Calculated properties

ωB97M-V/SMD//B3LYP-D4 run on TS1 structure for attack of HBr on InCl₂(H₂O)-AsH₂ (a molecular model of InAs) leading to In–As cleavage in water, 3 further explicit waters, etchant at 1 mol/L, its parts already together, a path on which the metal first binds the new group; at this point: In-Br forms finished: In-As Wiberg bond order (bond to the leaving group) = 0.96, intrinsic atomic orbital charge on the central In = 0.94 e, intrinsic atomic orbital charge on the leaving As = -0.09 e, In-Br Wiberg bond order (forming bond) = 0.23